Computed values

VPt3Se6Te2 (P3m1), +1% uniaxial strain along [11-20]
functional: r²SCAN+D3(BJ)
a: 3.773 angstrom
unit cell dimension c: 21.02 angstrom
D_calc: 8.679 g/cm³
mean NN distance: 2.560 angstrom
shortest center-to-vertex distance in the Te coordination polyhedron: 2.645 angstrom
maximum first-shell bond length around tellurium: 2.653 angstrom

Al2 Ru1 (I4/mmm, #139), -2% [110] uniaxial strain
functional: r2SCAN meta-GGA
a: 3.093 angstrom
unit cell dimension c: 8.505 angstrom
D_calc: 6.329 g/cm³
mean NN distance: 2.549 angstrom
shortest center-to-vertex distance in the Ru coordination polyhedron: 2.549 angstrom
maximum first-shell bond length around ruthenium: 3.093 angstrom
experimental value: unstrained Al2 Ru1 (Fddd): density 6.206 g/cm³ (X-ray)

Ga1 Ir3 La4 (Pmm2, #25), under 3 GPa
functional: r2SCAN meta-GGA
a: 4.018 angstrom
length of lattice vector b: 4.402 angstrom
unit cell dimension c: 10.89 angstrom
D_calc: 10.36 g/cm³
mean NN distance: 2.817 angstrom
average Ga-site bond length (2 nearest neighbors): 2.589 angstrom

Ge1 Pb2 S1 Sn2 Te4 (Imm2, #44), (001)-plane biaxial strain: +1%
functional: r2SCAN meta-GGA
a: 4.475 angstrom
length of lattice vector b: 22.30 angstrom
unit cell dimension c: 6.471 angstrom
D_calc: 6.515 g/cm³
mean NN distance: 2.905 angstrom
shortest center-to-vertex distance in the Te coordination polyhedron: 2.994 angstrom

Al2 Cl2 S1 Se1 (Pm, #6), +1.2% [010] uniaxial strain
functional: HSE06+D3
a: 6.398 angstrom
length of lattice vector b: 3.748 angstrom
unit cell dimension c: 6.384 angstrom
D_calc: 2.559 g/cm³
mean NN distance: 2.173 angstrom
shortest center-to-vertex distance in the S coordination polyhedron: 2.296 angstrom

Ga1 N8 Sc1 Y6 (P2/m, #10)
functional: r2SCAN meta-GGA
a: 5.908 angstrom
length of lattice vector b: 3.371 angstrom
unit cell dimension c: 11.11 angstrom
D_calc: 5.782 g/cm³
mean NN distance: 2.354 angstrom
angle β between the conventional lattice vectors a and c: 99.40 °

Al1 As2 Ga3 P2 (Cm, #8), under 2 GPa
functional: r2SCAN meta-GGA
a: 12.95 angstrom
length of lattice vector b: 3.903 angstrom
unit cell dimension c: 6.756 angstrom
D_calc: 4.426 g/cm³
mean NN distance: 2.368 angstrom
shortest center-to-vertex distance in the Al coordination polyhedron: 2.371 angstrom

Cr3FeCo4 (I4/mmm), +1.5% biaxial strain in the (001) plane
functional: DFT (PBEsol)
remark: doubtful
a: 3.512 angstrom
unit cell dimension c: 13.72 angstrom
D_calc: 8.780 g/cm³
mean NN distance: 2.449 angstrom
shortest center-to-vertex distance in the Cr coordination polyhedron: 2.448 angstrom
maximum first-shell bond length around chromium: 2.484 angstrom

ordered Rh₅Sn₀.₅Ge₂.₅ (Pm, #6), (001)-plane biaxial strain: -3%
functional: r2SCAN meta-GGA
a: 5.370 angstrom
length of lattice vector b: 3.874 angstrom
unit cell dimension c: 10.90 angstrom
D_calc: 11.07 g/cm³
mean NN distance: 2.452 angstrom
shortest center-to-vertex distance in the Sn coordination polyhedron: 2.565 angstrom

Ge4 Po1 S1 Te2 (Fmm2, #42), (001)-plane biaxial strain: +1.6%
functional: HSE06 hybrid DFT
a: 8.315 angstrom
length of lattice vector b: 12.01 angstrom
unit cell dimension c: 8.795 angstrom
D_calc: 5.949 g/cm³
mean NN distance: 2.665 angstrom
shortest center-to-vertex distance in the Po coordination polyhedron: 2.996 angstrom

ZrPdHg2 (P4/mmm)
functional: r2SCAN meta-GGA
a: 4.154 angstrom
unit cell dimension c: 4.605 angstrom
D_calc: 12.51 g/cm³
mean NN distance: 2.937 angstrom

Li1 P2 Pd2 Sm1 (P-3m1, #164), -2.4% [1-100] uniaxial strain
functional: DFT (PBEsol)
a: 4.037 angstrom
unit cell dimension c: 6.638 angstrom
D_calc: 7.529 g/cm³
mean NN distance: 2.502 angstrom
shortest center-to-vertex distance in the Pd coordination polyhedron: 2.375 angstrom
maximum first-shell bond length around palladium: 2.582 angstrom

Hf8MnCo2Ni (C222)
functional: DFT (PBE)
a: 5.550 angstrom
length of lattice vector b: 8.863 angstrom
unit cell dimension c: 8.843 angstrom

Fe1 Hf2 V3 (R-3m, #166)
functional: r2SCAN meta-GGA
a: 5.167 angstrom
unit cell dimension c: 11.98 angstrom
D_calc: 10.17 g/cm³
mean NN distance: 2.629 angstrom

Ta7 W1 (Cmmm, #65), -1% [100] uniaxial strain
functional: r2SCAN meta-GGA
a: 6.513 angstrom
length of lattice vector b: 13.23 angstrom
unit cell dimension c: 3.297 angstrom
D_calc: 16.96 g/cm³
mean NN distance: 2.825 angstrom
shortest center-to-vertex distance in the W coordination polyhedron: 2.804 angstrom

C₁₂H₁₂N₂Te₂ (P-1, #2), under 1 GPa
functional: HSE06+D3
a: 6.595 angstrom
length of lattice vector b: 7.446 angstrom
unit cell dimension c: 7.524 angstrom
D_calc: 2.422 g/cm³
mean NN distance: 1.215 angstrom
shortest center-to-vertex distance in the C coordination polyhedron: 1.081 angstrom